Simulation summary

Task: estimate the DFT (PBEsol) result for AlB2-type HfB2 in P6/mmm (remark: without LO-TO splitting).
Answer: highest phonon wavenumber at q = 0 (without LO–TO splitting) 820 1/cm

Task: estimate the PET-OMAD-S (machine-learned potential) result for hexagonal lutetium (Lu) in P63/mmc (-2% uniaxial deformation along [0001]) (remark: without LO-TO splitting).
Answer: highest phonon wavenumber at q = 0 (without LO–TO splitting) 121 1/cm

Q: What does DFT (PBEsol) give for B2AsSb in P-4m2 (-1.5% biaxial strain in the (001) plane) (remark: without LO-TO splitting)?
A: The highest phonon wavenumber at q = 0 (without LO–TO splitting) is 691 1/cm.

Q: What does DFT (r2SCAN) give for γ-titanium aluminide in P4/mmm (biaxial ε_∥ = -1.5%, (001) plane) (remark: without LO-TO splitting)?
A: The highest phonon wavenumber at q = 0 (without LO–TO splitting) is 313 1/cm.

Q: What does WC give for rocksalt tin arsenide (under 1.5 GPa pressure) (remark: without LO-TO splitting)?
A: The highest phonon wavenumber at q = 0 (without LO–TO splitting) is 104 1/cm.

Q: What does DFT (PBEsol) give for tetragonal platinum monosulfide (PtS) in P42/mmc (biaxial ε_∥ = -4.5%, (001) plane) (remark: without LO-TO splitting)?
A: The highest phonon wavenumber at q = 0 (without LO–TO splitting) is 481 1/cm.

Q: What does optB86b-vdW give for rhombohedral In1 N2 Sc1 in R-3m (remark: without LO-TO splitting)?
A: The highest phonon wavenumber at q = 0 (without LO–TO splitting) is 577 1/cm.

Q: What does RPBE give for CdZnS2 in P-4m2 (+2.4% biaxial strain in the (001) plane, other dimensions held) (remark: without LO-TO splitting)?
A: The highest phonon wavenumber at q = 0 (without LO–TO splitting) is 263 1/cm.

Task: estimate the DFT (PBEsol) result for tetragonal lithium indium oxide (LiInO2) in I41/amd (remark: without LO-TO splitting).
Answer: highest phonon wavenumber at q = 0 (without LO–TO splitting) 544 1/cm

Task: estimate the PET-OMAD-S (machine-learned potential) result for layered lithium niobite (remark: without LO-TO splitting).
Answer: highest phonon wavenumber at q = 0 (without LO–TO splitting) 674 1/cm

Task: estimate the DFT (r2SCAN) result for tetragonal C1 N1 Nb1 Ti1 in I41md (remark: without LO-TO splitting).
Answer: highest phonon wavenumber at q = 0 (without LO–TO splitting) 659 1/cm

Q: What does DFT (LDA) give for LiMgRhSn in F-43m (remark: without LO-TO splitting)?
A: The highest phonon wavenumber at q = 0 (without LO–TO splitting) is 377 1/cm.

Q: What does DFT (LDA) give for LiNiBC in P4/nmm (remark: without LO-TO splitting)?
A: The highest phonon wavenumber at q = 0 (without LO–TO splitting) is 1249 1/cm.

Task: estimate the DFT (LDA) result for tetragonal Pb2 Se2 Te1 Zn1 in I4/mmm (remark: without LO-TO splitting).
Answer: highest phonon wavenumber at q = 0 (without LO–TO splitting) 156 1/cm

Task: estimate the PET-MAD-S 1.6 (machine-learned potential) result for α-titanium (remark: without LO-TO splitting).
Answer: highest phonon wavenumber at q = 0 (without LO–TO splitting) 191 1/cm

Q: What does DFT (PBEsol) give for trigonal C1 Ta1 V1 in P3m1 (remark: without LO-TO splitting)?
A: The highest phonon wavenumber at q = 0 (without LO–TO splitting) is 670 1/cm.